First-principles data

r2SCAN+rVV10 predicts that Sb_5 on single-layer WS2 (lowest heaped or upright form) has a closest Sb···Sb contact within the cluster of 2.81 Å, a distance to the nearest surface S atom of 3.52 Å, an overall charge state of the cluster from Bader charge analysis of 0.16 e, a sum of the Hirshfeld spin moments of the cluster atoms of 0.9 Bohr magnetons and a cluster/support interaction energy with the isolated cluster kept at its adsorbed geometry (positive for attraction) of 0.74 eV.
r2SCAN+rVV10 gives Sb_6 cluster adsorbed on Ta(110) (lowest flat-lying form) a closest Sb···Sb contact within the cluster of 3.07 Å, a distance to the nearest surface Ta atom of 2.74 Å, an overall charge state of the cluster from Bader charge analysis of -2.99 e, a sum of the Hirshfeld spin moments of the cluster atoms of 0.0 Bohr magnetons and a cluster/support interaction energy with the isolated cluster kept at its adsorbed geometry (positive for attraction) of 21.83 eV.
r2SCAN+rVV10 gives Sb_3 on α-cristobalite SiO2(101) with 4.9 F/nm² (lowest flat-lying form) a closest Sb···Sb contact within the cluster of 2.70 Å, a distance to the nearest surface F atom of 3.61 Å, an overall charge state of the cluster from Bader charge analysis of 0.08 e, a sum of the Hirshfeld spin moments of the cluster atoms of 0.9 Bohr magnetons and a cluster/support interaction energy with the isolated cluster kept at its adsorbed geometry (positive for attraction) of 0.38 eV.